DFT results

Calculations on Nb<sub>3</sub>Si<sub>5</sub>C<sub>8</sub> (space group P3m1, no. 156) (uniaxial strain ∥ [1-100]: +2.4%) with PBEsol yield an average volume per atom of 11.9 A^3/atom.
Calculations on Ba2Se3 (space group P-1) with rMS-RPBEl yield an average volume per atom of 35.4 A^3/atom.
Calculations on MnFe<sub>5</sub>Si<sub>2</sub> (space group P-4m2, no. 115) with AM05 yield an average volume per atom of 10.5 A^3/atom.
With GFN1-xTB (tight binding), we obtain for Ir<sub>7</sub>Zr (space group Fm-3m, no. 225) an average volume per atom of 16.4 A^3/atom.
Calculations on Sn<sub>4</sub>Rh (space group P3<sub>1</sub>21, no. 152) (ε<sub>biax</sub> = +1% in the (11-20) plane) with r2SCAN yield an average volume per atom of 23.6 A^3/atom.
Calculations on Sn<sub>7</sub>In<sub>2</sub> (space group P-31m, no. 162) (ε<sub>biax</sub> = +1% in the (0001) plane) with PBEsol yield an average volume per atom of 26.7 A^3/atom.
Calculations on Ni2CuTi5 (space group Imm2) with HSE06 yield an average volume per atom of 14.3 A^3/atom.
With PET-MAD-S 1.6 (machine-learned potential), we obtain for SrCdW2O8 (space group I-4) an average volume per atom of 13.5 A^3/atom.